| Crystal | Space group | Method | ħω_p (Drude) [eV] |
|---|---|---|---|
| Sb3AsTe2 | C2/c, #15 | r2SCAN+rVV10, from the optical spectrum | 8.26 |